Calculated properties

r2SCAN+rVV10 gives the (130) face of Ag5 Ba2 Sn3 (space group No. 72) a surface energy γ of 0.84 J m⁻².